Calculated properties

According to PBEsol+DMFT, AlTi₂SiGe (Imm2, #44) has a largest local d moment surviving at long times in the paramagnet of 0.111 Bohr magnetons, a highest instantaneous on-site magnetic moment of the d electrons of 1.654 Bohr magnetons and a mass enhancement m*/m of 1.161. At the GW (G0W0@r2SCAN) level, K2TlPO4 (Imm2) shows a calculated Eg^dir of 5.863 eV. At the HSE06+D3(BJ) level, Zr₃Se₄Te₂ (P3̄m1, #164) shows an E_form of -1.37 eV per atom. At the DFT-HSE06 level, WTiTaSi₆ (Fmm2, #42) (remark: doubtful: it includes the strain energy of another functional's geometry) shows an E_form of -0.41 eV per atom.